Calculated properties

We ran DFT (LDA) on Fe₄Se₃S₃ (R32) (remark: doubtful: it includes the strain energy of another functional's geometry) and found that its energy of mixing from Fe2Se3 and Fe2S3 in the R-3c structure is 14.75 meV/atom.